{"compound": "CrSnS2", "space_group": "R-3m", "method": "r²SCAN", "density [g/cc]": 4.66, "decomposition energy (negative if stable) [meV atom⁻¹]": 37, "cohesion energy [eV per atom]": 3.88, "DOS at the Fermi level [per eV per atom]": 0.19}